Computed values

Li3InSb2 (I-42d) by r2SCAN+rVV10 → formation energy -0.6 eV per atom
tetragonal ZrOS by r2SCAN+rVV10 → bulk modulus 184 GPa
Mg2Zn5O7 (I4/mmm) by HSE → formation energy -1.8 eV per atom
Pb₃Bi₂₄ThTe₁₂Se₁₂S₄ (Cm) by r2SCAN+rVV10 → formation energy -0.4 eV per atom
Li₅IrPd₄In₆ (F4̄3m) by HSE → calculated band gap 0.0 eV
Ba8Ta14WTcO48 (P312) by r²SCAN → formation energy -3.2 eV per atom
TiGeBi (P4/nmm) by r²SCAN → net magnetic moment 0.0 μB per atom
Y7Te8I5 (P1) by r2SCAN+rVV10 → bulk modulus 26 GPa